DFT results

ordered Ga0.4Al0.6P0.2As0.8 [Imm2, no. 44] | GW (G0W0@PBEsol) | computed E_g (direct): 1.986 eV